First-principles data

monoclinic ZrO2 in P21/c, C on O's site next to C on O's site, charge -1, spin 1/2, on the O site with 4 Zr at a mean 2.21 Å and the O site with 3 Zr at a mean 2.09 Å, about C1 symmetry, nucleus: Zr with 6 O at 2.03 to 2.51 Å and 1 C at 2.26 Å, 2.26 Å from the atom with the most spin by DD-PBE0 on HSE06 geometries (remark: hardly checked against measurements for such a metal; this charge is never the stable one; the orbital term is left out, and may be large; the isotropic part lacks core polarization) => b(⁹¹Zr) (axial hf coupling, A∥ = a + 2b) 3.56 MHz